Computed values

harmonic transition-state theory on RPBE//rev-vdW-DF2 predicts that the elementary step Ir(CH$_{2}$CHCH$_{2}$)(CO)$_{2}$* + * → Ir(CH$_{2}$CHCH$_{2}$)(CO)* + CO* on Ir(211) has a log10 of the forward rate constant in s⁻¹ (200 °C) of 12.6, a log10 of the forward rate constant in s⁻¹ (300 °C) of 12.7, a log10 of the forward rate constant in s⁻¹ (400 °C) of 12.7 and a log10 of the backward rate constant in s⁻¹ (300 °C, per site at unit coverages) of 4.2.
r2SCAN on r2SCAN+rVV10 geometries gives an N atom (bonded to N) of intact adsorbed N2 on bare Rh(111) slab (adsorbate coverage of 1.01 per nm²) a Bader charge of N (ground state) of 0.37 e, a Bader charge of N (with the core hole, counting its charge) of -0.64 e and an adsorbate's gain of Bader electrons with the core hole (which overstates the charge transfer) of 0.96.
r2SCAN (VASP) predicts that C on Si's site at the intrinsic stacking fault on (111) in Si (Fd-3m) (charge 0) has a relaxation volume (far from the fault) of -24.7 Å³.
B2GP-PLYP-D3(BJ)//ωB97X-D3(BJ) predicts that the gas-phase dissociative electron attachment e⁻ + Cu(dmap)2 → Cu(dmap) + dmap⁻ (dmap: 1-dimethylamino-2-propoxo) (remark: not checked against measurements) has a thermochemical threshold energy at 0 K of 1.44 eV.
r2SCAN ΔSCF gives Ga-site Li (Li$_{\mathrm{Ga}}$) in zinc-blende gallium arsenide (No. 216) (charge -2, atom: As with 3 Ga at 2.40 to 2.41 Å and 1 Li at 2.42 Å, 2.4 Å from the defect) (remark: such values missed their lab check; one k-point can split like atoms by about 0.3 eV) a core-level As 3d binding-energy shift (relative to the perfect crystal) of -1.07 eV, an initial-state part of the As 3d shift (relative to the perfect crystal) of -1.14 eV and a final-state (screening) part of the As 3d shift (relative to the perfect crystal) of 0.07 eV.
HSE06 predicts that a Zn antisite on the In site (Zn$_{\mathrm{In}}$) in IGZO (InGaZnO$_{4}$) (No. 10) (cation-ordered model, 6-fold O-coordinated In site, mean neighbour distance 2.19 Å, spin moment 2 μB at charge +1 and 1 μB at charge 0) (remark: from an extrapolated curve; such values missed their lab check) has a relaxation energy (charge +1, from the geometry of charge 0) of 0.53 eV and a Huang Rhys factor (charge +1, from the geometry of charge 0) of 17.
r2SCAN+rVV10 predicts that a free-standing (110) film of 10 cation layers cut from rock salt (Fm-3m) ZnO (bare) (remark: not checked against measurements) has a surface energy (mean of both faces) of 2.02 J/m2, an energy relative to the bulk wurtzite (P63mc) phase of 471.3 meV per cation, an energy of the crystal that it was cut from relative to the bulk wurtzite (P63mc) phase of 148.0 meV per cation and a magnitude of the difference between its faces' vacuum levels of 0.00 eV.
RPBE-D3//r2SCAN+rVV10 gives AlCl₃ on α-cristobalite SiO₂(101) with 4.9 single silanols per nm² (non-dissociative adsorption, θ = 0.61 nm⁻²) (remark: the same calculation in r2SCAN+rVV10 missed its lab check; counts from the monomer, though the vapour can be largely dimers) an adsorption energy (negative if bound) of -1.38 eV.
scalar-relativistic r2SCAN gives the Be + Sr system (two neutral atoms in free space) (pair potential normalized to the Coulomb repulsion of the bare nuclei, lowest electronic state obtained) (remark: not checked against measurements) a screening function (0.8 Å apart) of 0.0346, a screening function (0.9 Å apart) of 0.0260, a screening function (1 Å apart) of 0.0194, a screening function (1.1 Å apart) of 0.0144, a screening function (1.2 Å apart) of 0.0107 and a screening function (1.3 Å apart) of 0.00812.
B3LYP-D4/C-PCM with no outer waters gives the aqueous species In(C$_{6}$H$_{5}$N$_{3}$)(H$_{2}$O)$_{5}$³⁺ (octahedral, singlet, ligand bound by 1 ring N, protonated at ring N; ligand, in any protonation state: benzotriazole) a O-H bond length of the most positive H of 0.974 Å, a zero-point energy of 613.0 kJ/mol and a coordination number of In of 6.
a collision-limit estimate on PBE0-D3(BJ) predicts that the gas-phase reaction Cr(CO)5(NMe3) → Cr(CO)5 + NMe3 (remark: not checked against measurements) has a log10 of an upper bound on the high-pressure rate constant in s⁻¹ (200 °C) of 6.2, a log10 of an upper bound on the high-pressure rate constant in s⁻¹ (300 °C) of 8.5 and a log10 of an upper bound on the high-pressure rate constant in s⁻¹ (400 °C) of 10.2.
optB88-vdW//rev-vdW-DF2 predicts that CO* on Ru(0001) (1.02 nm² of surface per periodic cell) has a mean adsorption energy per adsorbate (negative if bound) (1.0 per nm²) of -1.99 eV, a mean adsorption energy per adsorbate (negative if bound) (3.9 per nm²) of -1.97 eV, a mean adsorption energy per adsorbate (negative if bound) (5.9 per nm²) of -1.94 eV, a mean adsorption energy per adsorbate (negative if bound) (7.9 per nm²) of -1.90 eV, a mean adsorption energy per adsorbate (negative if bound) (9.8 per nm²) of -1.84 eV and a mean adsorption energy per adsorbate (negative if bound) (11.8 per nm²) of -1.81 eV.
rev-vdW-DF2 predicts that bond cleavage in adsorbed MoO$_{2}$Cl yielding MoO$_{2}$* + Cl* on the Mo/Si termination of tetragonal MoSi$_{2}$(110) (remark: the barrier may be too low, as DFT didn't follow the whole path; the saddle is mainly another motion than the bond's breaking) has a Mo-Cl distance in the transition state (breaking bond) of 3.81 Å, a magnitude of the transition state's imaginary frequency (rigid slab) of 100 cm-1, a net Bader charge on the adsorbate in the transition state of -1.76 e and a zero-point correction to the forward barrier of -0.01 eV.
r2SCAN ΔSCF gives an In atom (with a share of the trapped electrons; neighbours O at 2.14, 2.16, 2.23 and 2.24 Å; nearest metal In at 2.90 Å; 1.81 Å from the defect) at an O vacancy (charge 0; the missing O was bonded to 2 In and 1 Ga; nearest metals In at 1.5 Å, In at 1.8 Å, Ga at 1.9 Å, Ga at 3.5 Å and In at 3.6 Å) in a-InGaO (In:Ga = 2:1) (remark: not checked against measurements; a learned potential made the glass) a core-level In 3d binding-energy shift (relative to its element's mean in the defect-free film) of -0.37 eV.
B2GP-PLYP-D3(BJ)//ωB97X-D3(BJ) gives the gas-phase dissociation Bi(OMe)3 → Bi(OMe)2 + OCH3 (remark: not checked against measurements) a bond dissociation energy at 0 K of 2.80 eV.
r2SCAN predicts that 4H-SiC (P63mc) with a substitutional Ga concentration of 3.0×10²¹/cm³ (6.25% of Si lattice sites) (neutral dopants periodically arranged on hexagonal sites (4 C neighbors, symmetry 3m), undoped lattice constants from r2SCAN, SOC omitted) (remark: not checked against measurements; another form is close in energy, and other methods may prefer it; its carriers are neither clearly free nor bound; the valence band edge is ill-defined) has a shift on doping of the lowest level into which the valence band edge splits of -0.337 eV, a spectral weight of the lowest level into which the valence band edge splits of 32 %, a shift on doping of the second-lowest level into which the valence band edge splits of 0.335 eV and a spectral weight of the second-lowest level into which the valence band edge splits of 64 %.
transition-state theory on r2SCAN+rVV10 predicts that MoCl5 adsorbed on a full inhibitor layer of pyrrole (bound by pyrrole → C4H4N* + ½ H2; 3.9 per nm²), less one molecule per cell, on bare TiN(100) (1.78 nm² cell, gas at 10 Pa) (remark: not checked against measurements; with estimated vibrations) has a log10 of the equilibrium fractional coverage by the intact molecule, ignoring reactions (400 °C) of 0.0.
DLPNO-CCSD(T)/CBS//B3LYP-D4 plus ωB97M-V/SMD solvation predicts that W–O bond cleavage in WO$_{2}$(OH)-OWO$_{2}$OH (a cluster model of WO$_{3}$) by F⁻ in aqueous solution (microsolvated by 3 extra waters, 1 mol/L etchant, metal binds the entering ligand first) (remark: this method missed its lab check; includes the metal's uptake of water; the metal may hold too few waters; forms with a further bridge, which can be much lower, were left out) has a Gibbs energy of the product complex relative to the separated reactants (25 °C) of -24.2 kJ/mol.
PBE0-D3(BJ)/SMD//B3LYP-D4 gives the aqueous-phase reaction between H$_{2}$O and Si(OH)$_{3}$(SiH$_{2}$OH) forming SiH$_{2}$(OH)$_{2}$ and SiH(OH)$_{3}$ (1 M undissociated species in pure water, implicit solvent only) (remark: checked against only a few measurements) a Gibbs energy of reaction at 25 °C of -114.6 kJ/mol.
LDA predicts that the rutile polymorph of TiO$_{2}$ (epitaxial (111) film retaining 50% of the pseudomorphic strain on MoO$_{2}$, space group C2/c, indexed on the ideal rutile cell with a ≤ b, monodomain, fixed strain, T = 0 K) (remark: the same calculation in r2SCAN+rVV10 missed its lab check; undoped rutile TiO2 comes out much too soft) has a lowest principal static permittivity of 103, a middle principal static permittivity of 106 and a highest principal static permittivity of 262.
transition-state theory on rev-vdW-DF2//r2SCAN+rVV10 predicts that the reaction Hf(NMe2)4 → HfC8H24N4(H)* (in which the surface's O-H bond parts, with what it took from the surface in brackets; Hf(NMe2)4 = tetrakis(dimethylamido)hafnium) at a full inhibitor layer of CF3COOH (bound by CF3COOH + OH* → C2O2F3* + H2O; 4.2 per nm²), less one molecule per cell, on a-HfO$_{2}$ slab with 6.7 surface OH per nm² (at a gas pressure of 10 Pa, in a 1.19 nm² simulation cell) (remark: not checked against measurements; from a constrained structure, not a true saddle; one patch of a glass that a learned potential made; with estimated vibrations) has a log10 of the rate constant of the reaction from the adsorbed state in s⁻¹ (250 °C) of 8.3.
harmonic transition-state theory on optB88-vdW//rev-vdW-DF2 gives the reaction AlFI2* → AlFI* + I* on Al/Rh-terminated RhAl(110) (remark: the same calculation in rev-vdW-DF2 missed its lab check on barriers; a bond is so stretched that an adsorbate may be little more than its pieces) a log10 of the forward rate constant in s⁻¹ (200 °C) of 11.0, a log10 of the forward rate constant in s⁻¹ (300 °C) of 11.3 and a log10 of the forward rate constant in s⁻¹ (400 °C) of 11.5.
r2SCAN-D4/SMD//B3LYP-D4 with no outer waters and a literature proton hydration energy gives the aqueous protolytic equilibrium [In(H$_{3}$SiO$_{4}$)(H$_{2}$O)$_{5}$]²⁺ ⇄ [In(H$_{3}$SiO$_{4}$)(OH)(H$_{2}$O)$_{4}$]⁺ + H⁺ (ligand, in any protonation state: silicate) (remark: the same calculation in ωB97M-V/SMD missed its lab check; the method's mean absolute error on like measurements is 4.0 log units) a pKa at 25 °C of 1.4.
transition-state theory on optB88-vdW//r2SCAN+rVV10 gives the reaction O-H* + MoF6 → O-MoF5* + HF on amorphous MoO$_{3}$ with an OH density of 4.1 nm⁻², as a model of native Mo oxide (at a gas pressure of 10 Pa, in a 1.46 nm² simulation cell) (remark: r2SCAN+rVV10 missed its lab check on sticking probabilities; a higher saddle may lie on the way; an unconfirmed saddle; an upper limit; from a constrained structure, not a true saddle; one patch of a glass that a learned potential made) a Arrhenius activation energy of the reaction from the adsorbed state (250 °C) of 1.03 eV, a log10 of the rate constant of the reaction from the adsorbed state in s⁻¹ (250 °C) of 3.5 and a log10 of the reaction probability per collision (250 °C) of -11.7.
r2SCAN+rVV10 predicts that a shorted parallel-plate capacitor made of (0001)-oriented WZ AlN and (111)-oriented, carbon-terminated TiC electrodes (8 cation planes thick, rock-salt TiC strained to fit the film, abrupt single-domain model, at the interface that the polarization points away from) (remark: not checked against measurements) has a distance from the film's outermost cations to the electrode's first plane of 2.02 Å, a buckling of the electrode's first plane of 0.00 Å, a Bader charge of the nearer half of the electrode of 3.95 e/nm², a mean Bader charge of the film's outermost N of -2.04 e and a greatest height of the film's N beyond its outermost cations of 0.60 Å.
PBEsol at r2SCAN's lattice gives interstitial H next to interstitial H in wurtzite AlN (P63mc) (charge 0, C3v symmetry, local vibrational mode: the 3rd highest of 3, mainly a rattling of the whole H2 molecule) a harmonic wavenumber of 942 cm-1.
harmonic transition-state theory on RPBE//rev-vdW-DF2 gives the surface step CoH* + H* → Co* + H$_{2}$* on CoAl(110) terminated by both Al and Co (remark: may include the slab's own magnetism; the program warned about an electronic state; probably too high; only an estimate, as no saddle converged) a log10 of the forward rate constant in s⁻¹ (200 °C, per site at unit coverages) of 7.8, a log10 of the forward rate constant in s⁻¹ (300 °C, per site at unit coverages) of 9.4, a log10 of the forward rate constant in s⁻¹ (400 °C, per site at unit coverages) of 10.5 and a log10 of the backward rate constant in s⁻¹ (300 °C, per site at unit coverages) of 13.1.
DD-RSH-CAM predicts that interstitial Pt (Pt$_{\mathrm{i}}$) in sinoite (disilicon dinitride oxide) (remark: a lower state may be missing; a further charge may be stable; this method missed its lab check) has a highest stable charge of 2 e.
r2SCAN-D4/SMD//B3LYP-D4 with no outer waters predicts that the anation of [Fe(H$_{2}$O)$_{6}$]³⁺ by CH$_{3}$S⁻ in aqueous medium to yield [Fe(CH$_{3}$S)(H$_{2}$O)$_{5}$]²⁺ and H$_{2}$O (ligand, in any protonation state: methanethiolate) (remark: the same calculation in ωB97M-V/SMD missed its lab check; the method's mean absolute error on like measurements is 8.8 log units; a ligand is largely a radical, so the oxidation state is only formal) has a log10 of the binding constant at 25 °C of 32.1.
LC-ωPBE-D3(BJ)/SMD//B3LYP-D4 with no outer waters predicts that the aqueous conversion of [BiCl3(H2O)3] (octahedral, singlet) to [BiCl3(H2O)] (seesaw, singlet) (balanced by liquid water) (remark: not checked against measurements) has a standard Gibbs energy change at 25 °C of -15.4 kJ/mol.
rev-vdW-DF2 gives CH$_{2}$CC on the mixed aluminum/iridium-terminated IrAl (110) surface (remark: this method missed its lab check) a formation energy (against CH4(g) and H2(g)) of 4.00 eV.
r2SCAN+rVV10//PBE0-D3(BJ) gives the gas-phase reaction POF3 → PF3 + O (remark: not checked against measurements) a reaction enthalpy at 298 K of 564.2 kJ/mol.